Computed values

According to r²SCAN, WO(P2O7) [P21/c] has an average QTAIM charge of W of 3.16 e, an average QTAIM charge of P of 3.88 e and an average QTAIM charge of O of -1.37 e.
According to r²SCAN, Ti2RhCu3 [Fddd] has an average QTAIM charge of Ti of 1.35 e, an average QTAIM charge of Rh of -1.35 e and an average QTAIM charge of Cu of -0.45 e.
At the r²SCAN level, Mg4TiZn5 [P4/mmm] shows an average QTAIM charge of Mg of 1.53 e, an average QTAIM charge of Ti of 1.03 e and an average QTAIM charge of Zn of -1.43 e.
According to r²SCAN, Sr2Pt3ZnGa4 [P-4m2] has an average QTAIM charge of Sr of 1.43 e, an average QTAIM charge of Pt of -1.36 e, an average QTAIM charge of Zn of -0.04 e and an average QTAIM charge of Ga of 0.32 e.
At the r²SCAN level, Pt4GeSi [P4/mmm] shows an average QTAIM charge of Pt of -0.62 e, an average QTAIM charge of Ge of 0.83 e and an average QTAIM charge of Si of 1.63 e.
According to r²SCAN, FePt3Ga [C2/c] has an average QTAIM charge of Fe of 0.93 e, an average QTAIM charge of Pt of -0.60 e and an average QTAIM charge of Ga of 0.86 e.
According to r²SCAN, Y2ScGa2 [C2/m] has an average QTAIM charge of Y of 1.45 e, an average QTAIM charge of Sc of 1.28 e and an average QTAIM charge of Ga of -2.09 e.
At the r²SCAN level, BaSr2Mg [P4mm] shows an average QTAIM charge of Ba of 0.75 e, an average QTAIM charge of Sr of 0.37 e and an average QTAIM charge of Mg of -1.49 e.
According to r²SCAN, HfAgZn [P4/nmm] has an average QTAIM charge of Ag of -0.22 e and an average QTAIM charge of Zn of -0.34 e.
At the r²SCAN+rVV10 level, LaPaTe4 [P21/m] shows an average QTAIM charge of La of 1.70 e, an average QTAIM charge of Pa of 1.86 e and an average QTAIM charge of Te of -0.89 e.
At the r²SCAN level, La8Ir3PtAu4 [R-3m] shows an average QTAIM charge of La of 1.50 e, an average QTAIM charge of Ir of -1.83 e, an average QTAIM charge of Pt of -1.65 e and an average QTAIM charge of Au of -1.21 e.
According to r²SCAN, MnNiGe [P-62m] has an average QTAIM charge of Mn of 0.78 e, an average QTAIM charge of Ni of -0.30 e and an average QTAIM charge of Ge of -0.48 e.